First-principles data

## Ni8FeY3 [R-3m, No. 166]
r²SCAN results
cell volume per atom: 14.4 Å3/atom

## C20H10N4O4 [Cmce, No. 64]
r2SCAN+rVV10 results
cell volume per atom: 9.8 Å3/atom

## Sr2FeRh2 [C2/c]
r²SCAN results
cell volume per atom: 22.9 Å3/atom

## ZnCuBr3 [C2/m, No. 12]
r2SCAN+rVV10 results
cell volume per atom: 26.4 Å3/atom